Simulation summary

crystal  case  theory  remark  result
HCl at the mono-Cl-terminated Si(111) surface, one Cl per topmost Si  adsorbed as the whole molecule, 0.87 per square nanometre  RPA+rSE@PBEsol//r2SCAN+rVV10  not checked against measurements  adsorbate binding energy Eb (more negative = stronger binding) -0.15 eV
N₂O on pristine hexagonal wurtzite ZnO(10-10)  adsorbed as the whole molecule, 0.75 per square nanometre  RPBE-D3//r2SCAN+rVV10  -  adsorbate binding energy Eb (more negative = stronger binding) -0.36 eV
NH adsorbed on the α-cristobalite SiO₂ (101) surface with 2.4 OSiMe3 nm⁻² and 2.4 OH nm⁻²  adsorbed as the whole molecule, 0.61 per square nanometre  rev-vdW-DF2//r2SCAN+rVV10  not checked against measurements; one of several forms of this termination; at best metastable, as a reacted form is lower in r2SCAN+rVV10  adsorbate binding energy Eb (more negative = stronger binding) -0.41 eV
MoF₆ on Si₀.₅Ge₀.₅(100)-(2×1):Cl, one Cl on every dimer atom  adsorbed as the whole molecule, 0.82 per square nanometre  r2SCAN+rVV10  not checked against measurements; the gap nearly closes, so it's sensitive to the cell and method; one random arrangement of the alloy  adsorbate binding energy Eb (more negative = stronger binding) -0.29 eV
atomic O adsorbed on a free sheet of graphene  0.77 adsorbates per nm²  RPBE-D3//r2SCAN+rVV10  not checked against measurements  adsorbate binding energy Eb (more negative = stronger binding) -1.78 eV; Ead referenced to 0.5 O₂ 1.12 eV
aniline adsorbed on hydroxylated α-Al2O3(0001), with 15.3 bridging OH per nm²  adsorbed as the whole molecule, 0.73 per square nanometre  RPA@PBEsol//r2SCAN+rVV10  not checked against measurements  adsorbate binding energy Eb (more negative = stronger binding) -0.49 eV
AlCl3 adsorbed on fluorinated anatase TiO2(001), with 4.7 terminal F per nm²  adsorbed as the whole molecule, 0.78 per square nanometre  r2SCAN+rVV10  not checked against measurements; the real surface's reconstruction is left out; counts from the monomer, though the vapour can be largely dimers  adsorbate binding energy Eb (more negative = stronger binding) -1.97 eV
HfCl₄ on the bare nickel (111) surface  adsorbed as the whole molecule, 1.20 per square nanometre  vdW-DF2  the same calculation in r2SCAN+rVV10 missed its lab check  adsorbate binding energy Eb (more negative = stronger binding) -0.80 eV
AlMe3 adsorbed on hydroxylated bixbyite Y2O3(111), with 3.1 bridging OH per nm²  coverage 0.52 per nm², intact  RPA+rSE@PBEsol//r2SCAN+rVV10  not checked against measurements; counts from the monomer, though the vapour can be largely dimers  adsorbate binding energy Eb (more negative = stronger binding) -2.64 eV
SiCl₄ on pristine rutile-type SnO₂(110)  adsorbed as the whole molecule, 0.78 per square nanometre  RPBE-D3//r2SCAN+rVV10  not checked against measurements; depends on the slab's thickness; at best metastable, as a reacted form is lower in r2SCAN+rVV10  adsorbate binding energy Eb (more negative = stronger binding) -0.58 eV
adsorption structure of CF₄ on bare, non-hydroxylated m-HfO₂(-111)  adsorbed as the whole molecule, 0.76 per square nanometre  RPBE-D3//r2SCAN+rVV10  not checked against measurements  adsorbate binding energy Eb (more negative = stronger binding) -0.12 eV
AlCl₃ on the Al-precovered (12.8 atoms nm⁻²), Al/Ni-terminated NiAl(110) surface  slab area 0.94 × 10⁻¹⁴ cm² per cell  r2SCAN+rVV10//rev-vdW-DF2  the same calculation in rev-vdW-DF2 missed its lab check on clean surfaces  adsorption energy ΔE_ads (exothermic negative) -1.65 eV; change in adsorption energy relative to the clean surface (positive = weaker binding) 0.18 eV
H₂O₂ on free-standing monolayer MoS₂ with 1/16 of the top-layer S atoms removed  adsorbed as the whole molecule, 0.72 per square nanometre  r2SCAN+rVV10  not checked against measurements; at best metastable, as a reacted form is lower in r2SCAN+rVV10  adsorbate binding energy Eb (more negative = stronger binding) -0.30 eV
SiH₂ on bare C54-phase TiSi₂(001)  adsorbed as the whole molecule, 0.64 per square nanometre  r2SCAN+rVV10  not checked against measurements; the thin slab distorts; the surface is metastable, as it has a lower form  adsorbate binding energy Eb (more negative = stronger binding) -3.81 eV
atomic F adsorbed on AlN(10-10), with one F on each top Al and one H on each top N  1.08 adsorbates per nm²  r2SCAN+rVV10  not checked against measurements; a bond of the surface opens  adsorbate binding energy Eb (more negative = stronger binding) -1.90 eV; Ead referenced to 0.5 F₂ -1.03 eV
Co(CH₂CHCH₂)(CO)₃ adsorbed on the Co (0001) facet  -  r2SCAN+rVV10//rev-vdW-DF2  the same calculation in rev-vdW-DF2 missed its lab check; its magnetic state may differ from rev-vdW-DF2's  adsorption energy ΔE_ads (exothermic negative) -2.78 eV; formation energy relative to Co(s), CH₄(g), H₂O(g) and H₂(g) 7.65 eV
benzene adsorbed on Ru(0001), with a full layer of H in fcc hollows  adsorbed as the whole molecule, 0.99 per square nanometre  vdW-DF2  not checked against measurements  adsorbate binding energy Eb (more negative = stronger binding) -0.43 eV
SiH4 adsorbed on bare GaN(10-10)  coverage 1.01 per nm², intact  RPA+rSE@PBEsol//r2SCAN+rVV10  not checked against measurements; at best metastable, as a reacted form is lower in r2SCAN+rVV10  adsorbate binding energy Eb (more negative = stronger binding) -0.42 eV
EtNH2 adsorbed on bare Rh(111)  adsorbed as the whole molecule, 1.01 per square nanometre  vdW-DF2  the same calculation in r2SCAN+rVV10 missed its lab check  adsorbate binding energy Eb (more negative = stronger binding) -1.06 eV
AlMe2(OiPr) adsorbed on bare amorphous InGaZnO4  coverage 0.86 per nm², intact  RPBE-D3//r2SCAN+rVV10  not checked against measurements; one small patch, and a learned potential made the glass; counts from the monomer, though the vapour can be largely dimers  adsorbate binding energy Eb (more negative = stronger binding) -2.94 eV
SiMe3F adsorbed on β-Si3N4(0001) with 6.0 NH2 and 6.0 NH per nm²  coverage 0.67 per nm², intact  ωB97M-V//r2SCAN+rVV10  not checked against measurements  adsorbate binding energy Eb (more negative = stronger binding) -0.46 eV
adsorbed H₂O on Ir(111) with preadsorbed F at 13.6 atoms/nm²  slab area 1.03 × 10⁻¹⁴ cm² per cell  r2SCAN+rVV10//rev-vdW-DF2  the same calculation in rev-vdW-DF2 missed its lab check on clean surfaces  adsorption energy ΔE_ads (exothermic negative) -2.32 eV; change in adsorption energy relative to the clean surface (positive = weaker binding) -1.62 eV
atomic F adsorbed on clean W(110)  0.88 adsorbates per nm²  r2SCAN+rVV10  this method missed its lab check  adsorbate binding energy Eb (more negative = stronger binding) -4.99 eV; Ead referenced to 0.5 F₂ -4.13 eV
SiH₄ adsorbed on Mo(110)-(2×1)-O with 0.5 ML O in threefold hollows  adsorbed as the whole molecule, 0.89 per square nanometre  r2SCAN+rVV10  not checked against measurements; at best metastable, as a reacted form is lower in r2SCAN+rVV10  adsorbate binding energy Eb (more negative = stronger binding) -0.43 eV
AlI* on Al/Sc-terminated Al₃Sc(111)  -  r2SCAN+rVV10//rev-vdW-DF2  the same calculation in rev-vdW-DF2 missed its lab check  adsorption energy ΔE_ads (exothermic negative) -2.63 eV; formation energy, ΔE_form, using solid Al, HI gas and H₂ gas as references -1.78 eV
atomic Cl adsorbed on bare RuAl(110)  coverage 1.00 per nm²  r2SCAN+rVV10  this method missed its lab check  adsorbate binding energy Eb (more negative = stronger binding) -3.80 eV; Ead referenced to 0.5 Cl₂ -2.49 eV
NO adsorbed on TiN(111), with a full layer of NH in the places of the next N  coverage 1.08 per nm², intact  vdW-DF2  not checked against measurements; an idealized termination; a bond of the surface opens  adsorbate binding energy Eb (more negative = stronger binding) -0.81 eV
HfCl4 adsorbed on fluorinated MgO(111), with 13.1 bridging F per nm²  coverage 1.09 per nm², intact  HSE06-D3//r2SCAN+rVV10  not checked against measurements  adsorbate binding energy Eb (more negative = stronger binding) -0.65 eV
HfCl₄ on the bare aluminum (111) surface  adsorbed as the whole molecule, 0.91 per square nanometre  r2SCAN+rVV10  this method missed its lab check  adsorbate binding energy Eb (more negative = stronger binding) -0.88 eV
cyclo[C(CH2CH3)(SiH3)CHCHCHCH] adsorbed on Ni/Si-terminated NiSi(010) (axes b < a < c)  -  rev-vdW-DF2  this method missed its lab check  adsorption energy ΔE_ads (exothermic negative) -2.72 eV; E_form (ref. CH₄(g), SiH₄(g), H₂(g)) 4.50 eV
MoOCl₄ on Si-terminated Mo₃Si(110)  -  RPBE//rev-vdW-DF2  the same calculation in rev-vdW-DF2 missed its lab check  adsorption energy ΔE_ads (exothermic negative) -1.64 eV; formation energy relative to Mo(s), HCl(g), H₂O(g) and H₂(g) -2.32 eV
N₂* on Al/Ir-terminated IrAl(110)  -  RPBE//rev-vdW-DF2  the same calculation in rev-vdW-DF2 missed its lab check  adsorption energy ΔE_ads (exothermic negative) -0.20 eV; formation energy relative to NH₃(g) and H₂(g) 1.41 eV